First-principles data

titanium(III) oxide (Ti2O3) (space group No. 167), (0001)-oriented surface, slab thickness = 9.2 Å by LDA → mean distance to the nearest neighbour 1.911 Å, distance between the film's outermost nuclei 7.896 Å, shortest distance between two atoms 1.807 Å
zinc-blende ZnSe, (110)-oriented surface, slab thickness = 15.9 Å by PBEsol → mean distance to the nearest neighbour 2.414 Å, distance between the film's outermost nuclei 14.32 Å, shortest distance between two atoms 2.380 Å
WCo (space group No. 187), (11-20)-oriented surface, slab thickness = 8.1 Å by PBEsol → mean distance to the nearest neighbour 2.465 Å, distance between the film's outermost nuclei 6.523 Å, shortest distance between two atoms 2.415 Å
RhTe2 (space group Pnnm), (100) surface, 13.5 Å film by PBEsol → mean distance to the nearest neighbour 2.584 Å, distance between the film's outermost nuclei 13.03 Å, shortest distance between two atoms 2.503 Å
platinum silicide (PtSi), (100)-cut slab, roughly 11 Å in thickness, outermost Si sites occupied by Ge by PBEsol → mean distance to the nearest neighbour 2.429 Å, height between the outermost atoms 10.56 Å, distance from a replaced site to the nearest atom of the rest of the film 2.523 Å
half-Heusler HfPtGe (space group No. 216), (110)-oriented surface, slab thickness = 4.3 Å by PBEsol → mean distance to the nearest neighbour 2.552 Å, distance between the film's outermost nuclei 2.314 Å, shortest distance between two atoms 2.485 Å
TiMoS4 (space group Pm), sheet, 1 layer by PBE+D3(BJ) → mean distance to the nearest neighbour 2.404 Å, height between the outermost atoms 3.089 Å, lattice constant a 3.199 Å, lattice constant b 5.639 Å
MoSiC2 (space group R3m), (11-20) surface, 4.7 Å film by PBE → mean distance to the nearest neighbour 1.879 Å, distance between the film's outermost nuclei 3.331 Å, shortest distance between two atoms 1.820 Å
SnSiO4 (space group No. 141), (110)-oriented surface, slab thickness = 4.6 Å by PBE → mean distance to the nearest neighbour 1.750 Å, distance between the film's outermost nuclei 4.343 Å, shortest distance between two atoms 1.686 Å
CoNiSi2, (010)-cut slab, thickness t ≈ 12 Å (ordered-cell indices), Ru substitution at the outermost Co sites by PBEsol → mean distance to the nearest neighbour 2.262 Å, height between the outermost atoms 10.91 Å, distance from a replaced site to the nearest atom of the rest of the film 2.253 Å
rhombohedral tungsten disulfide, two-dimensional crystal, number of layers: 3 by r2SCAN+D3(BJ) → mean distance to the nearest neighbour 2.405 Å, height between the outermost atoms 15.54 Å, mean spacing of the layers 6.209 Å
InGaSe2 (space group No. 31), two-dimensional crystal, layer count 1 by PBE+D3(BJ) → mean distance to the nearest neighbour 2.510 Å, height between the outermost atoms 5.161 Å, lattice constant a 3.880 Å, lattice constant b 6.750 Å